α-cristobalite SiO2(101) slab bearing 4.9 single silanols (≡Si-OH) per square nanometer of surface, loss peak (mostly the umbrella of CH3 bonded to Si) in the infrared difference spectrum (after less before, reacting groups only, field normal to the surface, 20 cm-1 line width) of the step O-SiMe3* + GaMe3 → O-GaMe2* + SiMe4 (earlier: SiMe3(NMe2) binds at O-H and loses NMe2 as HNMe2), cell area 1.6 nm² / r2SCAN+rVV10 (remark: not checked against measurements; the product may have lower forms) / IIR lost per cell (one line of equal height) 15 km/mol